Calculated properties

[HSE06] tetragonal CsKCa2P2 in P4mm: crystallographic density D_x = 2.604 g/cc, mean nearest-neighbour distance = 3.086 Å, lattice constant a = 5.061 Å, length of lattice vector c = 7.820 Å, mean distance between the phosphorus site and the 4 closest atoms = 2.895 Å
[PET-MAD-S 1.6 (machine-learned potential)] Sc2Ni4AlSi3 in P-4m2: mean atomic volume = 13.9 A^3/atom
[DSH] orthorhombic HfZr2TiO8 in C222, -1.5% (010) biaxial strain: computed E_g (direct) = 6.103 eV
[r2SCAN] hexagonal hafnium monoxide (HfO) in P-62m, under uniaxial strain of -1% in the [11-20] direction: lattice constant a = 5.204 Å, length of lattice vector c = 3.185 Å, crystallographic density D_x = 13.05 g/cc, mean nearest-neighbour distance = 2.155 Å, shortest O nearest-neighbour distance = 2.112 Å, distance from oxygen to the furthest atom in its first coordination sphere = 2.241 Å
[r2SCAN] orthorhombic CuAu3Ag2In4Sn2 in Amm2: E_form = -0.11 eV atom⁻¹
[HSE06] monoclinic Ag2CdSiSTe3 in Cm, 67% unlike-species pairs, Cm ordering: computed band gap = 1.15 eV
[PET-OMat-S (machine-learned potential)] tetragonal Ru2CuAl2Ga in I4/mmm (remark: without LO-TO splitting): top zone-centre optical mode = 373 cm-1
[PET-OMat-S (machine-learned potential)] orthorhombic Cu8GaGe2 in Immm: mean atomic volume = 13.2 A^3/atom
[MACE-MPA-0 (machine-learned potential)] orthorhombic Au4InSb3 in Cmmm, +1.5% (010) biaxial strain: mean atomic volume = 24.4 A^3/atom
[PBEsol] monoclinic LuHfZr2N4 in P2/m: mean distance between the lutetium site and the 6 closest atoms = 2.304 Å
[MACE-MPA-0 (machine-learned potential)] rhombohedral NaRhSe2 in R-3m: E_form = -0.68 eV atom⁻¹
[PBEsol] hexagonal Na2AgCuTe2 in P-6m2: G_H = 15.78 GPa, VRH-averaged elastic modulus E = 40.82 GPa, elastic modulus C11 = 100.2 GPa, elastic modulus C12 = 53.14 GPa, elastic modulus C13 = 14.55 GPa
[r2SCAN] tetragonal Mn2IrCo2PdGa2 in P-4m2, at a pressure of 4 GPa: density of states within about 0.2 eV of the Fermi energy = 0.317 states/eV per atom, spin polarization near the Fermi level = 31.49 %, maximum local spin moment = 3.518 μB
[PBEsol] tetragonal Sr4Sc2C in I41/amd, at a pressure of 4.5 GPa: density of states within about 0.4 eV of the Fermi energy = 1.854 states/eV per atom
[LDA] rhombohedral Pb2STe in R-3m, 38% unlike-species pairs, R-3m ordering (remark: doubtful: it includes the strain energy of another functional's geometry): energy difference ΔE with respect to the R-3m arrangement having 25% dissimilar-atom pairs = -0.299 meV atom⁻¹
[r2SCAN] trigonal Mo4Co3Pt3 in P3m1: density of states within about 0.2 eV of the Fermi energy = 0.801 states/eV per atom, spin polarization near the Fermi level = -20.34 %, maximum local spin moment = 2.088 μB